Computed values

Boltzmann equation in the hybrid HSE06 gives orthorhombic Al2SiO5 (Imm2, No. 44) (temperature: 300) a mean phonon thermal conductivity at 300 K from Boltzmann transport with the HSE06 hybrid functional of 45.99 W m-1 K-1, a HSE06 lattice thermal conductivity along the least conductive direction at 300 K of 26.6 W m-1 K-1, a ratio of maximum to minimum directional lattice thermal conductivity at 300 K from the Boltzmann transport equation with HSE06 of 3.02, an average phonon linewidth as a percentage of frequency at 300 K from a BTE calculation at the HSE06 level of 0.66 % and an off-diagonal fraction κOD/κL at 300 K from phonon Boltzmann transport at the HSE06 level of 0.95 %. Experiment gives Al2SiO5 (sillimanite, Pnma) a thermal conductivity of 9.09 W/(m K) (polycrystal, 298 K).
r²SCAN+U gives orthorhombic BaMn3O4 (Pmmm, No. 47) a density ρ of 5.71 g cm⁻³ and a decomposition energy ΔEd (compound minus competing phases) of 68 meV per atom.
phonons at Γ and the response to a field (r²SCAN) gives monoclinic Cu2ZnSiTe3S (Cm, No. 8) a static dielectric constant εs (AMSET input) of 12.1 and an effective polar phonon energy of 27 meV.
HSE06 gives monoclinic AgScV2Te4 (P2/m, No. 10) a calculated band gap Eg of 1.1 eV.
scattering in proportion to the density of states in r²SCAN with spin-orbit coupling gives CoGeTe (Pbca) (temperature: 600) a Seebeck coefficient S at 600 K and zero doping for a scattering rate proportional to the density of states of -93 μV/K.
r2SCAN predicts that orthorhombic SrIn (Fdd2, No. 43) has an atomic volume of 34 Å³/atom.
r²SCAN+rVV10 gives rhombohedral Rb2KCu3P2 (R-3m, No. 166) a B0 of 29 GPa.
HSE06, with r²SCAN's spin-orbit correction predicts that monoclinic BaCaInSbO6 (P2_1, No. 4) (wavelength: 266, thickness: 1200, diameter: 40, bias: 3, gap: HSE06, bands: semilocal) has a calculated photodiode Eg of 3.44 eV.
r2SCAN predicts that rhombohedral Fe2Co3NiGaSi (R3m, No. 160) has an atomic volume of 11 Å³/atom.
r2SCAN gives cubic NaTl2ScF6 (Fm-3m, No. 225) a B0 of 49 GPa.
r²SCAN+U gives monoclinic Mg2CrNb2O8 (P2_1/c, No. 14) a B0 of 112 GPa.
r²SCAN+rVV10 gives AgGaAl2Sb2Te2 (P-4m2) a B0 of 53 GPa.
a learned potential, quasi-harmonic to first order, on a structure that the potential relaxed and DFT didn't gives cubic La3Se4 (I-43d, No. 220) a MLIP-predicted c-axis CTE at 300 K of 15.8 10⁻⁶/K.
r2SCAN predicts that HgAlSbTe (Pmm2) has an atomic volume of 32 Å³/atom.
r²SCAN+rVV10 predicts that orthorhombic Tl6Ti2O6S (Pmmn, No. 59) has a heat of formation of -1.7 eV atom⁻¹.
r2SCAN predicts that WB6C6N6 (R-3) has a net spin moment of 0.0 μB/atom.
r²SCAN+rVV10 predicts that cubic Ba2AuAs (Fm-3m, No. 225) has a B0 of 42 GPa.
r²SCAN+rVV10 predicts that Cs3AlBi2 (C2/m) (temperature: 300) has a κL,c(300 K) from DFT (r2SCAN) + phonon BTE of 0.28 W m-1 K-1.
Boltzmann equation in PET-MAD, on a structure that the potential relaxed and DFT didn't predicts that triclinic Cs2I4O11 (P1, No. 1) (temperature: 300) has a wave-like tunneling fraction of κL at 300 K from the Boltzmann transport equation with a machine learning potential of 50.78 %, a 4-phonon scattering normalised by total scattering for heat-transporting modes at 300 K (phonon Boltzmann equation, MLFF) of 17.6 %, a phonon MFP at 50% of cumulative κL at 300 K from the Boltzmann transport equation with an MLIP of 2.7 nm, an aa component of the lattice thermal conductivity tensor at 300 K (phonon Boltzmann equation, ML interatomic potential) of 0.54 W m-1 K-1, a κL along b at 300 K (BTE, MLIP) of 0.52 W m-1 K-1 and a MLIP-based BTE lattice thermal conductivity along c at 300 K of 0.50 W m-1 K-1.
r2SCAN gives orthorhombic Li16BeCl18 (C222, No. 21) a density ρ of 1.75 g cm⁻³, a decomposition energy ΔEd (compound minus competing phases) of 8 meV per atom and an atomization energy per atom of 3.53 eV atom⁻¹.
r2SCAN gives monoclinic KFeS2 (P2_1/c, No. 14) a density ρ of 2.60 g cm⁻³ and an atomization energy per atom of 3.88 eV atom⁻¹. Experiment gives KFeS2 (C2/c) a density of 2.66 g/cm³ (X-ray density, X-ray diffraction).
r2SCAN gives the (221) surface of ZnPd3Se4 (P-43n) a surface energy per unit area of 0.8 J/m^2.
optB86b-vdW predicts that rhombohedral Sn4As (R-3m, No. 166) has a net spin moment of 0.0 μB/atom.
optB86b-vdW gives orthorhombic HfBeSi (Pmmm, No. 47) a density ρ of 8.46 g cm⁻³, a decomposition energy ΔEd (compound minus competing phases) of 97 meV per atom and a DOS at the Fermi level of 0.11 per eV per atom.
r2SCAN predicts that tetragonal Th2Ni2InBi (I-42d, No. 122) has a density ρ of 10.39 g cm⁻³, a decomposition energy ΔEd (compound minus competing phases) of -11 meV per atom and an atomization energy per atom of 4.93 eV atom⁻¹.
r2SCAN gives cubic Ti3GaC (Pm-3m, No. 221) an atomic volume of 14 Å³/atom.
r2SCAN gives monoclinic AgNiCoO4 (P2_1/m, No. 11) a density ρ of 6.24 g cm⁻³, a decomposition energy ΔEd (compound minus competing phases) of 7 meV per atom and an atomization energy per atom of 4.33 eV atom⁻¹.
r²SCAN+rVV10 gives trigonal MgSb2I2 (P-3m1, No. 164) (temperature: 300) a highest principal lattice thermal conductivity (LTC) at 300 K from an r2SCAN phonon BTE calculation of 6.01 W m-1 K-1, a mean κ_lat at 300 K with no phonon–isotope scattering (r2SCAN phonon BTE) of 4.22 W m-1 K-1, a four-phonon (4ph) share of scattering among the phonons responsible for heat transport at 300 K from the Peierls–Boltzmann equation in r2SCAN of 17.4 %, a thermal-conductivity-weighted median phonon mean free path at 300 K from r2SCAN BTE calculations of 33.7 nm, a phononic thermal conductivity κph parallel to the crystallographic a axis at 300 K from the BTE at the r2SCAN level of 6.01 W m-1 K-1 and a lattice contribution to the thermal conductivity along b at 300 K (Boltzmann transport, r2SCAN meta-GGA) of 6.01 W m-1 K-1.
Boltzmann equation in r²SCAN+rVV10 predicts that monoclinic PbSn3Se4 (P2_1/m, No. 11) (temperature: 300) has a directionally averaged lattice thermal conductivity κL at 300 K from the r2SCAN phonon BTE of 1.15 W m-1 K-1, a smallest eigenvalue of the κL tensor at 300 K (r2SCAN-BTE) of 0.68 W m-1 K-1, a κph anisotropy ratio (max/min, 300 K, r2SCAN-BTE) of 2.62, an average phonon linewidth-to-frequency ratio at 300 K from the Boltzmann transport equation with r2SCAN of 2.16 % and a proportion of κL due to wave-like phonon tunnelling at 300 K (Boltzmann equation, r2SCAN) of 11.66 %.
r²SCAN's bands fitted to HSE06's (with spin-orbit coupling) predicts that cubic Th3Sb4 (I-43d, No. 220) (temperature: 600, bands: hse06, carriers: holes, doping: 19) has an Eg used (HSE06+SOC) of 0.06 eV.
r²SCAN+rVV10 predicts that the (0001) surface of hexagonal Tl2S (P6_3/mmc, No. 194) has a surface energy per unit area of 0.1 J/m^2.
r2SCAN predicts that hexagonal CuBe3AlO5 (P6_3mc, No. 186) has an atomic volume of 8 Å³/atom.